crystal & symmetry & functional & states at Fermi level with spin-orbit coupling [per eV per atom] \\
\hline
monoclinic U$_{6}$ON$_{5}$ & #12 & r2SCAN & 0.75 \\